{"formula": "ordered Sc0.5Ga0.25Al0.25N", "sg": "Cm, #8", "xc": "WC", "remark": "doubtful: it includes the strain energy of another functional's geometry", "formation enthalpy [eV per atom]": -1.3}
{"formula": "Ge3ZrO8", "sg": "I-42m", "xc": "MACE-MPA-0 (machine-learned potential)", "V/N [Å³/atom]": 11}